DFT results

Within HISS, a sulfur dopant on a selenium site in a sheet of MgPSe3 (1 in 24) is found to have a theoretical width of the largest electronic gap close to EF of 3.662 eV and a theoretical occupied-unoccupied gap of 3.662 eV.
A (1 0 0) slab of nickel tin antimonide NiSnSb in Pmn21, No. 31 (10.3 Å film) was studied in mBEEF (remark: doubtful: it includes the strain energy of another functional's geometry), where its γ_surf equals 0.93 J/m².
Within LDA, the lithium ruthenium bromide Li2RuBr6 in R-3, No. 148 is found to have a magnetic moment per atom of 0.22 μ_B/atom.
CdK2GeS4 in I-42m, No. 121 was studied in LDA (remark: doubtful), where its hole conductivity effective mass (directional harmonic mean) equals 0.847 m_e.
Within WC, a (0 0 1) slab of barium copper oxide Ba2CuO4 in I4/mmm, No. 139 (19.1 Å film) (remark: doubtful) is found to have a γ_surf of 0.41 J/m².
Within r²SCAN+SOC, the (11-20) surface of Y2TeS in P63/mmc (8.0 Å film) (remark: doubtful: it includes the strain energy of another functional's geometry) is found to have a γ_surf of 0.99 J/m².
A copper dopant on a gold site (14-fold site) in calcium gold silicide CaAu6Si2 in P4/mmm, No. 123 (1 in 24) was studied in PBEsol, where its DOS near EF (about ±0.4 eV) equals 0.299 states/eV per atom.
A neutral He interstitial in SrCuP in P-6m2 (24-atom cell) was studied in MS-PBEl, where its DOS near EF (about ±0.4 eV) equals 0.189 states/eV per atom.
Nb2MoGa2 in P4/mbm was studied in r²SCAN, where its unit-cell parameter a equals 6.761 angstrom and its lattice parameter c equals 3.533 angstrom.
Ba3Au4Cu2 in C2/m was studied in PBEsol, where its DOS near EF (about ±0.2 eV) equals 0.399 states/eV per atom, its Hill-averaged shear modulus GH equals 20.94 GPa, its Young's modulus (Voigt–Reuss–Hill average) equals 55.52 GPa, its Poisson's ratio (Voigt–Reuss–Hill average) equals 0.326, its aggregate compressional wave velocity VP equals 2.933 km s⁻¹ and its vt (polycrystal) equals 1.491 km s⁻¹.
An arsenic dopant on a titanium site (site 2 of 2) in Ni3Ti-type Pd3Ti (8.33% As) was studied in HSE06 (remark: doubtful: the average over energy may be far from the value at the Fermi level itself, and can even change the other way), where its DOS near EF (about ±0.4 eV) equals 0.252 states/eV per atom.
the scandium manganese molybdenum oxide Sc2MnMoO6 in R3, No. 146 was studied in r²SCAN, where its mean atomic volume equals 11.6 A^3/atom.
A slab cut parallel to the (001) plane of scandium aluminum nitride ScAlN2 (about 8 Å thick ({100} on the underlying cubic axes)) was studied in optB86b-vdW, where its CBM depth below vacuum equals 2.51 eV.
The (100) surface of In2GaAsSb2 in I-4m2 (8.8 Å film) was studied in r²SCAN, where its γ_surf equals 0.49 J/m².
PbRhSc3Y3Si in P-6, No. 174 was studied in PET-OMAD-S (machine-learned potential), where its vt (polycrystal) equals 2.494 km s⁻¹ and its Debye temperature (elastic) equals 290.1 K.
Sn substituting for Ni in L12 Ni3Fe in Pm-3m (1 in 24) was studied in PBEsol, where its DOS near EF (about ±0.4 eV) equals 0.945 states/eV per atom, its spin polarization near EF equals -61.49 %, its net μ_spin per cell equals 36.75 μB and its largest single-site spin moment (m_max) equals 2.899 μB.
the Fe-Ru-Co-Al compound Fe2Ru3CoAl6 in Amm2, No. 38 was studied in r²SCAN, where its magnetic moment per atom equals 0.30 μ_B/atom.
Within r²SCAN, Be substituting for Si in Ba3SiO5 in I4/mcm (1 in 4) is found to have a unit-cell parameter a of 7.262 angstrom, a lattice parameter c of 11.36 angstrom, a ⟨dNN⟩ (dopant site, 4-fold coordination) of 1.621 angstrom and a ΔV_atom/V_atom of -0.234 %.
The (110) surface of BaAg2SiSe2Te2 in Fmm2 (10.9 Å film) was studied in HSE06, where its E_vac − E_VBM equals 5.55 eV.
Within HSE06, a (0 0 1) slab of Hf-Ti-Ga compound HfTi5Ga6 in Immm, No. 71 (6.0 Å film) is found to have a work function φ of 4.17 eV.
Within PET-MAD-S 1.6 (machine-learned potential), a (1 0 0) slab of Nb-W-Mo compound Nb2W6Mo3 in C2/m, No. 12 (14.2 Å film) is found to have a γ_surf of 3.63 J/m².
the Y-Zn-Ga compound YZn4Ga2 in Cmmm, No. 65 was studied in r²SCAN, where its mean atomic volume equals 16.9 A^3/atom.
Mg substituting for Nb in Nb2GaC MAX phase in P63/mmc (1 in 16) was studied in r²SCAN, where its DOS near EF (about ±0.4 eV) equals 0.364 states/eV per atom.
the gallium aluminum arsenide Ga7AlAs8 in R3, No. 146 was studied in PBEsol, where its theoretical occupied-unoccupied gap equals 0.000 eV.
Within MS-B86bl, the Au-Cu compound AuCu8 in I4/mmm, No. 139 is found to have a DOS near EF (about ±0.2 eV) of 0.293 states/eV per atom.
Within r²SCAN+D3(BJ)-ATM, CaSnO3 in Cmcm is found to have a theoretical E_gap of 3.40 eV. Experiment gives CaSnO3 (orthorhombic perovskite) a band gap of 4.4 eV.
Within HSE06, AgScBaS2Se in Cmcm, No. 63 is found to have a formation energy of -1.65 eV/atom.
Within PBE0, the lithium aluminum gallium selenide Li2AlGaSe4 in Pc, No. 7 is found to have a theoretical E_gap of 4.14 eV.
Within N12, neutral antisite niobium on the zinc sublattice in Nb-Rh-Zn compound Nb2Rh9Zn in P4/mmm, No. 123 (48-atom cell, from the pure elements) (remark: doubtful: it includes the strain energy of another functional's geometry) is found to have an E_form of -1.48 eV.
Within PBEsol, Sc3GaO in Cmcm is found to have a theoretical E_gap of 0.00 eV.
Within SevenNet-l3i5 (machine-learned potential), Cd substituting for Sn in Cu4ZnSn in F-43m (1 in 4) is found to have a substitutional energy of -0.07 eV.
Within DD-RSH-CAM, La substituting for Sc in Sc3MoO6 in R-3 (1 in 12) is found to have a theoretical width of the largest electronic gap close to EF of 3.748 eV, a theoretical occupied-unoccupied gap of 3.748 eV, a net μ_spin per cell of 12 μB and a largest single-site spin moment (m_max) of 1.965 μB.